Calculated properties

Within r²SCAN, trigonal SrMg5As4 (P-3m1) is found to have a density of 3.66 g cm⁻³, a decomposition energy (negative if stable) of 21 meV/atom and a cohesive energy E_c of 3.14 eV atom⁻¹.
Within r²SCAN, TcBe4C3 (R-3m) is found to have a density of 4.63 g cm⁻³, a cohesive energy E_c of 5.57 eV atom⁻¹ and a total DOS at the Fermi energy of 0.151 per eV per atom.